Computed values

Compound; Symmetry; System; Method; Remark; Result
NH3 adsorbed on Rh(111) precovered with 11.9 F per nm²; -; 1.01 nm² cell; optB88-vdW//rev-vdW-DF2; the same calculation in rev-vdW-DF2 missed its lab check on clean surfaces; "ΔE_ads (negative for stable adsorption) -2.37 eV; E_ads − E_ads(clean surface), positive if weaker -1.24 eV"
zincblende Ge0.5Si0.5; -; chromium replacing germanium, ordered structure, charge state -1, 3 unpaired electrons, free-carrier scattering neglected, defect concentration 1 × 10²⁰ cm⁻³; HSE06 (partly with r²SCAN force constants) + T-matrix and Boltzmann transport; "the same calculation in r2SCAN missed its lab check on dopants that give free carriers; leaves out scattering by the defect's spin or reorientation; rough, as its electronic state depends on the k-points; the real, disordered material conducts heat much less well; rough, as an atom is too loosely held to be harmonic"; "kL (T = 200 K) 26.6 W m⁻¹ K⁻¹; kL (T = 400 K) 21.8 W m⁻¹ K⁻¹; kL (T = 600 K) 18.5 W m⁻¹ K⁻¹"
rocksalt ZrN; -; beryllium replacing zirconium; RPBE; not checked against measurements; "relaxation volume ΔV_rel -3.8 Å3; slope of the defect formation energy versus biaxial strain in the (001) plane (tensile positive) 88 meV/%; strain derivative of the defect formation energy under uniaxial tension along [100] 36 meV/%"
2H-MoS2; P63/mmc; Ca on Mo's site; HSE06 hybrid DFT; the carriers may be the host's own; (2-/-) defect level below the bottom of the conduction band 0.57 eV
hydrolytic cleavage of the zirconium–oxygen bond of the ZrO2 model compound Zr(OH)3-OZr(OH)3 by H3O⁺ in aqueous acid; -; 2 additional explicit water molecules, 1 M etchant, hydrolysis; r²SCAN-D4/SMD//B3LYP-D4; "this method missed its lab check; the change with temperature is unreliable; the metal has fewer neighbors than in many solids, so may react far more easily than its film; the metal may hold too few waters; ωB97M-V's barriers on metals are below measured ones; forms with a further bridge, which can be much lower, were left out"; "base-10 logarithm of the per-bond Eyring rate in s⁻¹ at 80 °C and an etchant concentration of 1 mol L⁻¹ 6.5; base-10 logarithm of the per-bond Eyring rate in s⁻¹ at 160 °C and an etchant concentration of 1 mol L⁻¹ 7.7"
Ir(111) with one fcc-bound O atom per four top-layer Ir atoms (2×2 periodicity); -; intact adsorbed SiMeCl3, at a coverage of 0.98/nm²; r²SCAN on r²SCAN+rVV10 geometries; at best metastable, as a reacted form is lower; adsorbate-modified work function 5.12 eV
α-cristobalite SiO2(101) surface with 4.9 single silanol groups per nm²; -; "band of the O-H stretch of weakly hydrogen-bonded OH bonded to Si (the lower in wavenumber of 2 such; 2 modes per cell) at the reacting site before the step O-H* + HfI4 → O-HfI3* + HI, cell covering 1.6 square nanometres"; rev-vdW-DF2; such values missed their lab check in r2SCAN+rVV10; intensity-weighted ⟨ν̃_harm⟩ 3539 cm-1
amorphous ternary oxide containing indium and gallium in a mole ratio of 1 to 5; -; "Ga atom (bonded to 4 O; 2.97 Å from the defect) at an O vacancy holding one H (charge +1; as H on metal; the missing O was bonded to 4 Ga; nearest metals Ga at 1.9 Å, Ga at 2.2 Å, Ga at 2.3 Å, Ga at 2.5 Å and Ga at 3.3 Å)"; HSE06 on r²SCAN geometries; "such values missed their lab check; a learned potential made the glass"; nuclear quadrupole coupling constant C_Q of ⁷¹Ga 29.2 MHz
Si–N bond cleavage by aqueous H2F3⁻ in the silicon nitride cluster model Si(NH2)(OH)2-NH2; -; with 3 extra explicit water molecules and 1 M etchant, via an associative route; ωB97M-V/SMD//B3LYP-D4; this method missed its lab check; "ΔEel(separated reactants → reactant complex) -79.3 kJ/mol; TS1 electronic energy relative to infinitely separated reactants (Si-F bond forming, H transferring) -54.1 kJ/mol; electronic energy of intermediate 1 (adduct) referenced to the infinitely separated reactants -122.2 kJ/mol; electronic energy of the adduct intermediate IM2 with respect to the separated reactants -129.2 kJ/mol; ΔE(TS2, Si–N cleavage + H transfer) vs. separated reactants -94.5 kJ/mol; electronic energy of the exit-channel complex relative to the separated-reactant asymptote -147.1 kJ/mol"
the aqueous cleavage of the Ge-O bond of GeH2(GeH3)-OH (a cluster model of germanium) by F⁻; -; 3 further explicit waters, etchant at 1 mol/L, associative path; ωB97M-V/SMD//B3LYP-D4; "this method missed its lab check; rough, as its top isn't a saddle"; "base-10 logarithm of the per-bond Eyring rate in s⁻¹ at 25 °C and an etchant concentration of 1 mol L⁻¹ -1.8; base-10 logarithm of the second-order rate constant per bond in L/(mol·s) from the Eyring equation at 25 °C and infinite dilution -1.8"
bare AlN(10-10); -; "Cl atom (in Cl3Ti; bonded to Ti, and to Al of the surface; Cl-Ti 2.49 Å, Cl-surface Al 2.27 Å) of the adsorbed product of the step TiCl4 → TiCl3* + Cl*, coverage 1.08 per nm²"; PBEsol ΔSCF on r²SCAN+rVV10 geometries; "not checked against measurements; the product may have lower forms"; Cl 2p3/2 XPS chemical shift referenced to the Cl atom bonded to Ti in the free TiCl4 molecule -1.12 eV
gaseous ZrCl4(PH3); -; name: tetrachloro(phosphine)zirconium; binary-encounter-Bethe (BEB) theory on G0W0 levels//ωB97X-D3(BJ); not checked against measurements; "total electron impact ionisation cross-section at 100 eV 21.7 Å²; total electron impact ionisation cross-section at 200 eV 16.6 Å²; total electron impact ionisation cross-section at 500 eV 9.45 Å²; total electron impact ionisation cross-section at 1000 eV 5.65 Å²"